Ti3Se4Te2 in P3m1, at 3 GPa by rev-vdW-DF2 → volume 22.5 A^3/atom
C6H23N3NiO7Se in P-1 by rVV10 (remark: doubtful) → harmonic average of the effective mass of holes over crystal directions 8.175 m_e